{"formula": "Ba2 Ge1 Te4", "sg": "Ama2", "xc": "r2SCAN+rVV10 and r2SCAN", "maximum thickness-shear electromechanical coupling coefficient k² [%]": 16.3, "maximum e_31,f [C m⁻²]": 0.69, "maximum piezoelectric energy-harvesting figure of merit (FOM) [GPa]": 4.1}